tetragonal Al2SbAs (#115) by r2SCAN+rVV10 => % change in a per 1% change in cell volume 0.34, % change in c per 1% change in cell volume 0.32
Ag2NiO2 (R-3m) by r2SCAN+U (remark: In frozen waves, with the same functional and other k-points, the mode nearest to the one at 239 cm⁻¹ lies at 228, so that frequency is doubtful) => % change in a per 1% change in cell volume 0.36, % change in c per 1% change in cell volume 0.28
hexagonal vanadium germanide V5Ge3 (#193) by r²SCAN => % change in a per 1% change in cell volume 0.30, % change in c per 1% change in cell volume 0.40
tetragonal zirconium titanium nickel antimonide Zr2TiNi4Sb4 (#121) by r²SCAN => % change in a per 1% change in cell volume 0.33, % change in c per 1% change in cell volume 0.33
Ta2Se3 (P21/m) by r²SCAN => % change in a per 1% change in cell volume 0.52, Δb/b (%) per 1% ΔV/V 0.27, % change in c per 1% change in cell volume 0.33
tetragonal SrSnO3 (I4/mcm) by r²SCAN => % change in a per 1% change in cell volume 0.36, % change in c per 1% change in cell volume 0.27
monoclinic scandium titanium oxide Sc2Ti2O7 (#12) by r²SCAN => % change in a per 1% change in cell volume 0.15, Δb/b (%) per 1% ΔV/V 0.54, % change in c per 1% change in cell volume 0.35
rhombohedral lithium tantalum niobium oxide Li4TaNb3O12 (#146) by r²SCAN => % change in a per 1% change in cell volume 0.37, % change in c per 1% change in cell volume 0.26